First-principles data

| Compound | Symmetry | Case | Method | Remark | Density of states within about 0.2 eV of the Fermi energy [states/eV per atom] |
|---|---|---|---|---|---|
| CuSnS₂ | P4mm | free-standing 2D crystal, 1-layer | DFT-LDA | doubtful | 0.266 |